According to r2SCAN+rVV10, LuBr3 [R-3] has a geometric thickness of one layer (without vdW radii) of 3.15 angstrom, a monolayer strain on release from the crystal of 0.3 %, a layer-to-layer distance in the crystal of 6.31 angstrom and a shortest distance between atoms in adjacent layers of 3.89 angstrom.
At the HSE06 level, Al on Ge's site in K4GeSe4 [P-43n] (site 6c at 0.25 0.5 0) shows a transition level ε(+1/0) measured from the VBM of 0.78 eV, a transition level ε(+1/0) measured down from the CBM of 2.45 eV, a transition level ε(0/-1) measured from the VBM of 1.02 eV and a transition level ε(0/-1) measured down from the CBM of 2.21 eV.
At the r2SCAN level, the D019 GaMn3(0001) surface [P63/mmc] (outermost layer GaMn3, subsurface GaMn3) shows a μ_loc (topmost Mn atoms) of 4.03 Bohr magnetons.
At the r2SCAN+U level, rhombohedral F6NiRh [R-3] shows a theoretical lowest direct bandgap of 0.47 eV.
At the r2SCAN+rVV10 with HSE06 band edges level, the point defect N_S in tetragonal Cd4MgS5 [I-4] (Wyckoff site 8g, x = 0.1, y = 0.81, z = 0.76) (remark: further charges may be stable) shows an E_ZPL (electron capture, initial charge 0) of 1.77 eV, a Franck–Condon relaxation energy on electron trapping by the 0 charge state of 0.43 eV, an average vibrational quantum for electron capture by a centre of charge 0 of 29 meV, a lower bound on the HR factor for electron capture at charge 0 of 14.8, a classical electron capture barrier ΔE_b (initial charge 0) of 1.07 eV and a peak emission energy E_em for electron capture at charge 0 (if radiative) of 1.35 eV.
According to r2SCAN, a dilute solid solution of manganese in monoclinic S6Sc5 [C2/m] (remark: it replaces Sc) has a solution enthalpy at the solid solubility limit of 0.24 eV, a misfit volume ΔV of 0.2 Å³ per solute atom and an impurity moment μ_imp of 4.3 Bohr magnetons.
According to r2SCAN, monoclinic Gd2MoO6 [C2/c] has a hull distance of 0.0 meV atom⁻¹, an E_coh of 6.56 eV atom⁻¹ and a D_calc of 7.06 g/cm^3.
According to DD-RSH-CAM, the point defect Al_Mg in cubic CdMg3Te4 [P-43m] has a transition level ε(+1/-1) measured from the VBM of 2.99 eV and a transition level ε(+1/-1) measured down from the CBM of 0.35 eV.
At the r2SCAN level, the monoclinic B4FeMn3(100) surface [Pm] (outermost layer MnB, subsurface MnB and FeB and, on the other side, outermost layer MnB, subsurface FeB) shows a surface energy averaged over both terminations of 2.86 J/m² and a mean direction-averaged surface stress (tensile positive) of 2.4 N/m.
According to HSE06, the point defect Si_Ga in monoclinic Ag2Ga2SSe3 [C2] has a transition level ε(+1/0) measured from the VBM of 1.63 eV and a transition level ε(+1/0) measured down from the CBM of 0.02 eV.
According to r2SCAN with HSE06 band edges, the point defect O_i in tetragonal β-Bi2O3 (remark: further charges may be stable) has a transition level ε(0/-2) measured from the VBM of 1.46 eV and a transition level ε(0/-2) measured down from the CBM of 1.22 eV.
At the r2SCAN level, the orthorhombic NPSc3(001) surface [Cmcm] (outermost layer ScP, subsurface Sc and, on the other side, outermost layer Sc, subsurface N) shows a surface energy averaged over both terminations of 1.53 J/m² and a mean direction-averaged surface stress (tensile positive) of 1.2 N/m.